Calculated properties

IrOF4 (space group I4/m) / r²SCAN / volume 13.4 Å³ per atom
Ge2 Mn6 Si4 Ta3 Ti3 (space group P-62m, no. 189) / r²SCAN / volume 14.6 Å³ per atom